Calculated properties

[GGA-PBEsol] AsGa4P3 (P-43m, cubic): compression modulus = 81 GPa